Calculated properties

ordered PbS0.5Se0.5, two-dimensional structure / PBE0@PBE / calculated smallest direct gap: 2.322 eV
CdF2, sheet / HSE06@PBE / calculated smallest direct gap: 5.878 eV
ordered Hg0.75Zn0.25 (Pm-3m, no. 221) / PBE (remark: doubtful: it includes the strain energy of another functional's geometry) / E_form: 0.2 eV/atom
Hf1 S1 Se1 (P2/m, no. 10), +3% (100) biaxial strain / GW (G0W0@LDA) / calculated VBM–CBM gap: 1.2 eV
LiNiHfO4 (lithium nickel hafnium oxide) (Cmcm, no. 63) / r²SCAN / largest local spin magnetic moment μ_spin: 1.030 μB
CrMoO6 (chromium molybdenum oxide) (P4/mmm, no. 123) / SevenNet-0 (machine-learned potential) / single-crystal elastic constant C44: 45.54 GPa
CrSb (chromium antimonide) (P6_3/mmc, no. 194), initial structure: wurtzite / MACE-MPA-0 (machine-learned potential) / total-energy difference E − E_P63/mmc: 324.7 meV atom⁻¹
In3P2Sb (Imm2) / MACE-MPA-0 (machine-learned potential) / compression modulus: 56 GPa
inverse spinel Mg2SnO4 (Imma, no. 74), +3% [010]/[001] shear strain / PBE / mean NN distance: 2.036 Å / shortest O–neighbor distance in the first coordination shell: 1.996 Å / maximum distance from O to its first-shell neighbors: 2.142 Å
Mn-Fe-Co compound MnFe3Co4 (Cm, no. 8) / PBEsol / cell volume per atom: 11 A^3/atom
ordered MgS0.8Se0.2 (I-4m2, no. 119) / r²SCAN / E_form: -1.6 eV/atom
W4Se5Te3 (P3m1), +1.5% biaxial strain in the (0001) plane, other dimensions held / PBE+D3(BJ) / elastic strain energy: 5.886 meV atom⁻¹ / average in-plane normal stress (+ tensile, − compressive): 2.884 GPa
Ba-Ag-Au-Bi compound Ba2AgAuBi2 (P-6m2, no. 187), ε_[0001] = -3%, uniaxial / r²SCAN / softest optical mode frequency at q = 0 (negative if unstable): 34.78 cm^-1
YIn2GaP4 (yttrium indium gallium phosphide) (Pmm2, no. 25) / MACE-MPA-0 (machine-learned potential) / cell volume per atom: 21 A^3/atom
Bi2FeAlO6 (R3), +0.75% uniaxial strain along [0001] / PBEsol (remark: not the ground state) / largest local spin magnetic moment μ_spin: 3.950 μB / elastic strain energy: 0.226 meV atom⁻¹ / uniaxial tensile stress (negative in compression): 1.156 GPa
LiBaP (lithium barium phosphide) (P-62m, no. 189), +0.8% (0001) biaxial strain / MACE-MPA-0 (machine-learned potential) / cell volume per atom: 26 A^3/atom